First-principles data

| Formula | System | Functional | Remark | q_Hirshfeld(Mo) in the product [e] |
|---|---|---|---|---|
| the gas-phase reaction Mo(cyclo[CH2CHCHCHCHCHCH])(CO)2 + Si(CH3)(OSiH3)3 → Mo(cyclo[CH2CHCHCHCHCHCH])(Si(OSiH3)3)(CH3)(CO)2 | second reactant: a molecular model of a methyl; surface modeled: a low-k organosilicate | ωB97X-D3(BJ) | the path may end in a higher isomer of the product | 0.32 |